With r2SCAN + a Boltzmann size-effect model, we obtain for NiAs-type RhTe (grain-boundary-free, perfectly rough surfaces (p = 0), orientationally averaged) (remark: not checked against measurements; its bulk resistivity comes from a calculation that missed its lab check) an electrical resistivity as a 5 nm thin film at 295 K of 36.2 μΩ·cm, an electrical resistivity as a 10 nm thin film at 295 K of 30.6 μΩ·cm, an electrical resistivity as a 20 nm thin film at 295 K of 27.8 μΩ·cm and an electrical resistivity as a 50 nm thin film at 295 K of 26.3 μΩ·cm. Calculations on (benzene)(1,3-cyclohexadiene)ruthenium adsorbed on SiOCH model surface of methylated a-SiO₂ (2.8 Si-CH₃/nm², 1.4 OH/nm²) (A = 1.45 nm² per cell) with r2SCAN+rVV10 (remark: one patch of a glass that a learned potential made; the slab may have a lower form) yield a d_min(Ru_molecule–H_surface) of 2.67 angstrom and a Bader charge of the adsorbate of 0.05 e. Calculations on CH₂CCH₂(a) → CH₂CCH(a) + H(a) on the Al-terminated (001) face of θ-CuAl₂ with optB88-vdW//rev-vdW-DF2 (remark: not checked against measurements) yield an energy of reaction with all species adsorbed separately of 0.18 eV. Calculations on Ta solute atom in the Σ9 (221)/[1-10] symmetric tilt GB of face-centred cubic Cu (most stable site, solute coverage of 1 atom per 0.77 nm²) with r²SCAN yield a distance from the Ta solute to the nearest Cu atom of 2.45 angstrom, a q_Bader of the Ta solute of 1.25 e and a site volume of the Ta solute from Voronoi tessellation of 13.8 Å³. Calculations on a Mn atom occupying a Ga lattice site (Mn_Ga) in β-Ga₂O₃ (charge 0, spin 2, on the Ga site with 6 O at a mean 2.00 Å, about C1 symmetry, nucleus: Ga with 4 O at 1.83 to 1.87 Å, 3.31 Å from the atom with the most spin) with PBEsol on HSE06 geometries yield a CQ(⁶⁹Ga) of 15.6 MHz and an atomic spin population (Voronoi partitioning) of 0.006 electrons. With r2SCAN+rVV10, we obtain for one NH3 molecule in amorphous Si4O5N2 (at one cell's bottleneck, in a ring of 8 Si, 4 N and 4 O atoms, centred 1.95 Å from the nearest atom of the undisturbed glass, closest contact H to O 2.32 Å, at the transition state) (remark: a learned potential made the glass) a highest harmonic vibrational wavenumber of the guest in the rigid glass of 3590 cm-1, a 2nd highest harmonic eigenfrequency of the guest with the glass immobilised of 3560 cm-1, a 3rd highest harmonic vibrational wavenumber of the guest in the rigid glass of 3460 cm-1, a guest harm. vib. freq. (4th highest, glass fixed) of 1640 cm-1, a guest harm. vib. freq. (5th highest, glass fixed) of 1620 cm-1 and a guest harm. vib. freq. (6th highest, glass fixed) of 1170 cm-1. Calculations on the aqueous half-reaction [CoF3(H2O)3] + e⁻ ⇌ [CoF3(H2O)3]⁻ with ωB97M-V/SMD//B3LYP-D4 with 12 explicit outer waters (remark: the method's mean absolute error on like measurements is 0.19 V) yield a standard reduction potential E° versus the standard hydrogen electrode of 1.69 V. Calculations on an In atom (bonded to 5 O; 3.56 Å from the defect) at an O vacancy (charge +2; the missing O was bonded to 3 In and 1 Ga; nearest metals In at 2.4 Å, In at 2.4 Å, In at 2.7 Å, Ga at 3.0 Å and Ga at 3.5 Å) in amorphous In-Ga-O with In:Ga = 3:1 with r²SCAN (remark: such values missed their lab check, which had only other elements; a learned potential made the glass; includes a lasting rearrangement of the glass) yield a quadrupole coupling constant C_Q of ¹¹⁵In of -315 MHz and an asymmetry parameter η of the electric field gradient tensor of 0.70. With optB88-vdW//rev-vdW-DF2, we obtain for the surface reaction SiBr₂N(CH₃)₂_ads → N(CH₃)₂_ads + SiBr₂_ads on NbSi₂(10-12), Si termination (remark: not checked against measurements) an energy of reaction with all species adsorbed separately of 0.15 eV. With PBEsol on r2SCAN geometries, we obtain for a W atom occupying a Ni lattice site (W_Ni) in orthorhombic NiSi in Pnma, orthorhombic (rich conditions defined by equilibrium with the elemental solids or by vacancy formation energies falling to zero, other intermetallic or compound phases disregarded) (remark: not checked against measurements) a defect formation energy of dissolved W, Ni-rich chemical potentials, bulk W reference of 2.14 eV and a defect formation energy of dissolved W, Si-rich chemical potentials, bulk W reference of 0.96 eV. Calculations on ZnEt2 adsorbed on Ge(100)-(2×1), with one Cl on each dimer atom (intact molecule, surface coverage 0.78 nm^-2) with rev-vdW-DF2//r2SCAN+rVV10 (remark: not checked against measurements; at best metastable, as a reacted form is lower in r2SCAN+rVV10) yield an E_ads (negative for stable adsorption) of -0.33 eV. Calculations on a 5-atom Mo cluster on bare NiAl(110) (lowest heaped or upright form) with r2SCAN+rVV10 yield a shortest intracluster Mo–Mo distance of 2.38 angstrom, a shortest interatomic distance to Ni in the surface of 2.44 angstrom, a cluster charge by Bader (QTAIM) partitioning of -0.40 e, a net spin magnetization of the cluster by Hirshfeld partitioning of 0.0 Bohr magnetons and a binding energy of the cluster to the surface, relative to the free cluster in the same frozen geometry (positive if bound) of 11.09 eV.